TaN in P-6m2, No. 187, freestanding 1.3 nm (0001) film, 9 atomic layers thick, Ta-terminated top and bottom, top side covered with 6.7 ordered Cl adatoms per nm² / PBEsol on rescaled r2SCAN geometries (remark: not checked against measurements; the adsorbed atoms are so close that they probably repel and overlap) / energy of adsorption per chlorine atom from 1/2 Cl2, negative when bound, neglecting zero-point vibrations -3.39 eV
ZrHfO4 in Pc, No. 7, Mg(Hf)-Ta(Hf) complex, polar orthorhombic phase, Hf and Zr in alternate (001) planes, charge -2, spin 1/2, about C1 symmetry, nucleus: Zr with 7 O at 2.04 to 2.27 Å, 3.41 Å from the atom with the most spin / DD-PBE0 on HSE06 geometries (remark: hardly checked against measurements for such a metal; the isotropic part lacks core polarization) / b(⁹¹Zr) (axial hf coupling, A∥ = a + 2b) -0.58 MHz
TaSi2 in P6222, No. 180, point defect N(i), lowest-energy site, N coordinated by 2 Si and 1 Ta / r2SCAN meta-GGA / nearest N–Si separation 1.72 Å / nearest N–Ta separation 2.03 Å / distance from N to the nearest ideal Si lattice site 1.47 Å
missing N atom near the interface of a SiO2 film on GaN(1-100), 6.2 Å into the GaN from interface 1, total charge +2, reaction: H in the N vacancy → the vacancy + H on a nearby anion / r2SCAN meta-GGA (remark: one path at one site in one model; not checked against measurements) / EFS − EIS 1.19 eV
Zn at an W site in a-W39Si23N38, averaged over sites / PBEsol on r2SCAN geometries (remark: not checked against measurements; a learned potential made the glass; some hops don't start from their lowest state; sites were chosen for an easy hop of the host's atom) / hopping barrier to a neighbouring vacant W site 0.60 eV
regular Hf-O bond near the interface of orthorhombic HfO2(100) on amorphous SiO2, 0.6 Å into the orthorhombic HfO2 from interface 1, total charge 0, reaction: Hf-O + H2O → Hf-OH + H-O / HSE06 hybrid DFT (remark: one path at one site in one model; not checked against measurements) / EFS − EIS 0.16 eV
H_O (one H in an O vacancy) in amorphous In2O3, modelled in 150-atom cells, averaged over sites / DD-PBE0 (remark: a learned potential made the glass; not checked against measurements; in r2SCAN it would probably ionise first at most sites) / smallest activation energy for an elementary H jump between metal cations, charge state +1 1.36 eV
polar orthorhombic (Pca21) Hf0.5Zr0.5O2 with Er on 6.25% of the cation sites and compensating vacancies on 1.56% of the O sites, clamped to the polar phase's (111) plane at +2% biaxial strain, in its own lowest orientation, one quasi-random Hf15Zr15Er2O63 cell / r2SCAN meta-GGA (remark: not checked against measurements) / energy relative to the polar orthorhombic Pca2_1 film 0.0 meV per formula unit